First-principles data

Formula, Functional, Remark, "log₁₀(k_−1/s⁻¹), reverse step, per site with θ = 1 for each reacting adsorbate, T = 300 °C"
reaction Ru(CH3)(Cp)* → Ru(Cp)* + CH3* on Ru(0001), harmonic transition-state theory on rev-vdW-DF2, "this method missed its lab check on barriers; the barrier may be far too high, as the top wasn't joined to the reactant; no saddle, as the path falls straight to the products", 4.7